{"formula": "TaMo2ReS8", "sg": "Pmm2", "case": "-1.5% biaxial strain in the (010) plane, other dimensions held", "xc": "r2SCAN+D3(BJ)", "average nearest-neighbor distance [Å]": 2.392, "shortest S–neighbor distance in the first coordination shell [Å]": 2.372, "distance from sulfur to the furthest atom in its first coordination sphere [Å]": 2.427}
{"formula": "BaPbHf2O6", "sg": "P4/mmm", "case": "-2% biaxial strain in the (001) plane", "xc": "SevenNet-l3i5 (machine-learned potential)", "strain energy per atom [meV/atom]": 13.64, "average in-plane stress (tensile positive) [GPa]": -7.828}